DFT results

With HSE06 on r2SCAN geometries, we obtain for an O atom (bonded to 2 In and 1 Ga; 3.51 Å from the defect) at an O vacancy holding one H (charge -1; as H on metal; the missing O was bonded to 2 In and 1 Ga; nearest metals In at 2.0 Å, In at 2.0 Å, In at 3.4 Å, In at 3.4 Å and In at 3.5 Å) in amorphous indium-gallium oxide (3:1 In:Ga) (remark: such values missed their lab check; a learned potential made the glass; metals trap two of the electrons, and in HSE06 such forms are almost never as stable as charge +1) a ¹⁷O C_Q of 5.33 MHz.
With r2SCAN+rVV10, we obtain for Hf0.5Zr0.5O2:Ca (Pca2₁, 3.12% cation-site substitution, 1.56% of O sites vacant for charge balance) (-3% biaxial strain relative to the polar phase's (111) plane, lowest-energy orientation for this phase, one Zr16Hf15CaO63 SQS cell) an average effective coordination number of O of 3.4 and a mean interatomic distance from O to its bonded neighbors of 2.117 Å.
Calculations on the C in-diffusion saddle point at the (111)-oriented Ir surface (1.7 C/nm², most stable surface site ↔ most stable subsurface site within the top 2.15 Å) with rev-vdW-DF2 yield a perpendicular height of carbon measured from the outermost atoms of the clean surface of 0.01 Å, a C–Ir NN distance of 1.84 Å and a net Bader charge of C of -0.44 e.
Calculations on I abstraction from adsorbed cyclo[CH(SiI2)CHCHCHCH] giving adsorbed cyclo[CH(SiI)CHCHCHCH] and adsorbed I on Ni-terminated δ-Ni2Si(100) (b < a < c setting) with harmonic transition-state theory on r2SCAN+rVV10//rev-vdW-DF2 (remark: the same calculation in rev-vdW-DF2 missed its lab check on barriers) yield a decadic logarithm of the forward rate coefficient in s⁻¹ at 200 °C of 11.6, a decadic logarithm of the forward rate coefficient in s⁻¹ at 300 °C of 11.7, a decadic logarithm of the forward rate coefficient in s⁻¹ at 400 °C of 11.8 and a 300 °C reverse rate constant per site at unit coverages, log10(k/s⁻¹) of 8.8.
Calculations on the reaction La-O + H2O → La-OH + H-O of one molecule with one La-O bond in amorphous LaAlO3 (at one 2.67 Å bond picked as typical, with the attacked La bonded to 7 O, and the leaving O to 1 Al and 3 La at angles of 100°, 102° and 103° to the bond) with r2SCAN+rVV10 (remark: a learned potential made the glass; the molecule falls apart with no barrier) yield a calculated Γ–Γ gap of the periodic cell in the product configuration of 4.20 eV.
Calculations on a Zn atom (neighbours O at 1.96, 1.96 and 2.04 Å; H at 1.63 Å; nearest metal Zn at 2.96 Å; 1.63 Å from the defect) at interstitial H (charge -1; as H on metal; nearest metals Zn at 1.6 Å, Zn at 1.7 Å, In at 3.2 Å, In at 3.2 Å and Ga at 3.3 Å) in amorphous InGaZnO4 (a-InGaZnO4) with r2SCAN meta-GGA (remark: not checked against measurements; a learned potential made the glass; usually not the lowest form at this charge; without the cell's charged background, about 0.2 eV higher per unit of positive charge; with the core hole its sign may differ) yield an initial-state Zn 1s core-level shift (CLS) from the mean Zn binding energy in the defect-free film of 0.17 eV and an initial-state ΔBE(Zn 1s) vs. the same atom without the defect of 0.04 eV.
Calculations on layered hexagonal Al0.83Sc0.17N doped with 8.33 cat% In, held flat (unstressed, disorder represented by a single Al36Sc8In4N48 quasirandom cell) with r2SCAN meta-GGA (remark: not checked against measurements) yield a lattice parameter a of 3.398 Å and a lattice parameter c of 4.301 Å.
With rev-vdW-DF2//r2SCAN+rVV10, we obtain for the reaction H2S(g) → S(surface) + H2(g) on clean Cu(111) surface after uptake of 1.5 S atoms/nm² (surface unit cell of 0.66 nm²) (remark: r2SCAN+rVV10 missed its lab check) an integral reaction energy at this coverage, averaged from zero coverage of -1.21 eV.
With rev-vdW-DF2, we obtain for the bimolecular surface step Ir(CO)3(ad) + Al(CH3CH(CH2)CH3)3Cl(ad) → Ir(CH3CH(CH2)CH3)(CO)3(ad) + Al(CH3CH(CH2)CH3)2Cl(ad) on the Al/Ir-terminated (110) facet of IrAl (remark: the barrier may be far too high, as the path may not begin at the reactant's lowest pose; the path may not begin at the reactant's pose) an aluminum-carbon distance in the activated complex (bond being broken) of 2.30 Å, a d(C–Ir) at the transition state for the incipient bond of 2.65 Å, a TS imaginary mode frequency with a frozen slab (absolute value) of 366 cm⁻¹, a net Bader charge on the adsorbate in the activated complex of -1.50 e and a zero-point vibrational energy correction to the forward reaction barrier of -0.07 eV.
With ωB97M-V/SMD//B3LYP-D4, we obtain for water attack on the SiN_x model cluster Si(NHSiH3)(OH)2-NHSiH3 in the aqueous phase with rupture of the Si–N bond (associative reaction in pure water with 3 more waters included explicitly, alternative to the lowest route found) (remark: this method missed its lab check; ωB97M-V's Si-N barriers are far below those from measured etch rates) a Gibbs free energy of activation ΔG‡ at 25 °C for the greatest climb from the reactants or any previously reached minimum of 95.6 kJ/mol.
With HSE06 hybrid DFT, we obtain for a vacancy–silicon defect pair (V_Hf–Si_Hf) in monoclinic hafnium oxide [No. 14] (charge -3, spin 1/2, about C1 symmetry, nucleus: Hf with 7 O at 2.04 to 2.27 Å, 4.28 Å from the atom with the most spin) a Voronoi atomic spin population ρ of 0.001 electrons and a d-projected spin magnetization within the atom's PAW sphere of 0.001 electrons.
With transition-state theory on r2SCAN+rVV10, we obtain for the reaction Si-O + HF → Si-F + H-O of one molecule with one Si-O bond in organosilicate glass (SiCOH) with CH3/Si = 1 (Si22C22O33H66 model) (one site selected for low final-state energy, d(Si–O) = 1.63 Å, ∠Si–O–Si = 135°, attacked Si with 3 O and 1 C neighbors, leaving O with 2 Si) (remark: not checked against measurements; the glass is a bond-switching model; may be several orders of magnitude too high; no tunnelling or back reaction) a log₁₀ of the elementary-step rate constant in s⁻¹ once the molecule has reached the bond, at 25 °C of -2.7 and a log10(r/s⁻¹) for the per-bond rate r at 25 °C and an equilibrium gas pressure of 1 bar of -5.9.
With r2SCAN-D4//ωB97X-D3(BJ), we obtain for gaseous furan (remark: this method's mean absolute error is over its lab check's limit) an IE_v of 8.82 eV.
Calculations on an O atom (bonded to 1 In, 2 Ga and 1 Zn; 3.05 Å from the defect) at interstitial H (charge -1; as H on metal; nearest metals In at 1.9 Å, In at 2.0 Å, Zn at 2.8 Å, In at 2.9 Å and Ga at 3.2 Å) in a-InGaZnO (In:Ga:Zn = 1:4:1) with r2SCAN meta-GGA (remark: not checked against measurements; a learned potential made the glass; usually not the lowest form at this charge; without the cell's charged background, about 0.2 eV higher per unit of positive charge; with the core hole its sign may differ) yield an initial-state O 1s core-level shift (CLS) from the mean O binding energy in the defect-free film of -0.20 eV and an initial-state ΔBE(O 1s) vs. the same atom without the defect of 0.06 eV.
Calculations on the reaction cyclo[CCCH2CHCCHCHCH2]* + O* → cyclo[CCCH2CHCCCHCH2]* + OH* on Rh(211) with harmonic transition-state theory on RPBE//rev-vdW-DF2 yield a log10 of the site-normalized forward rate constant in s⁻¹ at unit coverages, 200 °C of 0.2, a log10 of the site-normalized forward rate constant in s⁻¹ at unit coverages, 300 °C of 2.4, a log10 of the site-normalized forward rate constant in s⁻¹ at unit coverages, 400 °C of 4.0 and a 300 °C reverse rate constant per site at unit coverages, log10(k/s⁻¹) of -1.4.
Calculations on the gas-phase ion-pair formation e⁻ + AlMe2(NMe2) → AlMe(NMe2)⁺ + CH3⁻ + e⁻ with PBE0-D3(BJ)//ωB97X-D3(BJ) (remark: not checked against measurements) yield a thermodynamic threshold (T = 0 K) of 9.82 eV.